DFT results

r²SCAN+rVV10 gives NaSr5Ni8Zn2Si2 (space group P-3m1) a volume of 21.8 Å^3/atom.
r²SCAN predicts that Mn2FeOs2Ir (space group C2/m) has a rigidity modulus of 130 GPa and an elastic modulus of 328 GPa.
r²SCAN gives La2IrI2 (space group P-3m1) a magnetic moment of 0.00 μ_B/atom.
r²SCAN gives Cs2PbHf2O6 (space group I4/mmm) a volume of 18.5 Å^3/atom.
r²SCAN+rVV10 gives the (11-20) KSn6Ge24MoTe32 surface (space group R3m) a specific surface energy of 0.45 J/m^2.
r²SCAN predicts that NaOsO3 (space group P21/m) has a magnetic moment of 0.00 μ_B/atom.
As measured, CaCO3 (R-3c) has a cohesive energy of 2850 kJ/mol (standard enthalpy of atomization). As measured, CaCO3 (calcite, R-3c) has a density of 2.71 g/cm³ (298 K). r²SCAN gives CaCO3 (space group Cmcm) a crystal density of 2.63 g/cm3 and a cohesive energy of 6.05 eV per atom.
HSE06 gives Be2B2O5 (space group P21) a magnetic moment of 0.00 μ_B/atom.
HSE06 gives ZrMo2O8 (space group Pmn21) a HSE06 Fermi surface complexity factor for electrons of 1, an effective mass m* of electrons along the axis of smallest mass from the HSE06 hybrid functional of 0.67 m0, a HSE06 electron effective mass along the heaviest direction of 1.67 m0, a smallest HSE06-calculated vertical energy difference between the electron band and the next band near the CB edge of 0.15 eV, an assured HSE06 conduction-band complexity factor of 1 and an assured m*_DOS,e (HSE06) of 0.99 m0.
r²SCAN predicts that Mg3Pt3Au2B (space group C2/m) has a volume of 15.7 Å^3/atom.
B3LYP gives Ca27SnC27Se8 (space group P-6m2) a ΔHf of -0.70 eV per atom.
r²SCAN+rVV10 predicts that La3ZrSb5 (space group P63/mcm) has a ΔHf of -1.25 eV per atom.